DFT results

Q: What does r²SCAN give for an In atom (bonded to 6 O; 3.37 Å from the defect) at interstitial H (charge -1; as a hydroxyl; nearest metals Zn at 2.5 Å, In at 2.7 Å, In at 2.9 Å, Zn at 3.0 Å and In at 3.4 Å) in amorphous InGaZnO4 of low density (5.24 g/cm³) (remark: such values missed their lab check, which had only other elements; a learned potential made the glass; the structure isn't a minimum in HSE06; it may ionize in a larger cell; metals trap two of the electrons, and in HSE06 such forms are almost never as stable as charge +1)?
A: The C_Q (e²qQ/h) of ¹¹⁵In is 236 MHz and the EFG asymmetry parameter η is 0.44.